* MgPd6Au in P4/mmm, +1.5% biaxial strain in the (110) plane: PET-OMAD-S (machine-learned potential) energy difference ΔE with respect to the unstrained lattice 5.332 meV per atom, mean biaxial stress (tension positive) 3.782 GPa